According to rev-vdW-DF2, ZrI4 (P-43m) (-2% biaxial strain in the (001) plane) (remark: doubtful) has a hole conductivity effective mass (directional harmonic mean) of 1.102 m0.

According to PBE, alpha-quartz GeO2 (P3221) (+1.5% biaxial strain in the (11-20) plane) (remark: doubtful) has a hole conductivity effective mass (directional harmonic mean) of 5.234 m0.

At the PBEsol level, La5YO9 (Cm) (-3.6% biaxial strain in the (010) plane, other dimensions held) (remark: doubtful) shows a hole conductivity effective mass (directional harmonic mean) of 2.083 m0.

According to r2SCAN, Mo1 O3 (Pna21) (remark: doubtful) has a hole conductivity effective mass (directional harmonic mean) of 3.436 m0.

At the r2SCAN+rVV10 level, O5 Ta1 V1 (P21/m) (at 4.5 GPa) shows a hole conductivity effective mass (directional harmonic mean) of 2.412 m0.

At the PBE+D3 level, Br5 Cd1 Cl1 Cs2 Sn1 (Amm2) shows a hole conductivity effective mass (directional harmonic mean) of 0.236 m0.

At the SCAN level, La1 O3 Sc1 (P3m1) shows a hole conductivity effective mass (directional harmonic mean) of 1.950 m0.

According to PBE+D3(BJ), ordered SnS0.5Se1.5 (P-3m1) ((0001)-plane biaxial strain: -0.5%) has a hole conductivity effective mass (directional harmonic mean) of 0.604 m0, a strain energy of 0.480 meV/atom and an average in-plane stress (tensile positive) of -0.615 GPa.

According to PW91, Ge5 Si9 (Cm) (+1.2% shear deformation between [001] and [010]) has a hole conductivity effective mass (directional harmonic mean) of 0.173 m0.

At the PBEsol level, B1 In2 N3 (P63mc) shows a hole conductivity effective mass (directional harmonic mean) of 0.179 m0.

According to r2SCAN, Al2 As3 Bi1 In2 (Pm) (remark: doubtful) has a hole conductivity effective mass (directional harmonic mean) of 0.076 m0.

According to rVV10, B2 Cd1 O6 Zr1 (R-3) ((0001)-plane biaxial strain: +2%) has a hole conductivity effective mass (directional harmonic mean) of 1.259 m0.

At the PBE level, Ca8 Cd1 O10 Zn1 (R-3m) shows a hole conductivity effective mass (directional harmonic mean) of 1.163 m0.

At the PBEsol level, Cl6 Na2 Sn1 (Fm-3m) (remark: doubtful) shows a hole conductivity effective mass (directional harmonic mean) of 1.269 m0.

At the BLYP level, O3 Pb1 Te1 (P21/m) shows a hole conductivity effective mass (directional harmonic mean) of 1.307 m0.

At the PBE level, MgZnO2 (Pm) (+1% biaxial strain in the (010) plane) shows a hole conductivity effective mass (directional harmonic mean) of 0.885 m0, a strain energy of 1.246 meV/atom and an average in-plane stress (tensile positive) of 1.799 GPa.